amorphous Si3N4 with 4.3 NH2 and 4.3 NH per nm², carrying the product of N-H* + CoCp2 → N-Co(C5H5)* + CpH, reaction Co(C5H5)* + H2 → CoH* + CpH, cell footprint 1.16 nm²; HSE06-D3(BJ)//r²SCAN+rVV10 (remark: not checked against measurements; its edge-sharing tetrahedra may be unusually reactive; one patch of a glass that a learned potential made; the precursor's own reaction is doubtful; the reference surface relaxed to a lower form; the slab has a lower form); apparent barrier (transition state vs. separated reactants) 0.58 eV; E(adsorbed products) − E(separated reactants) 0.42 eV; ΔE_rxn (separated reactants → separated products) 1.26 eV; energy of the separated products relative to the separated reactants, with surface annealing 0.67 eV; by-product desorption energy 0.84 eV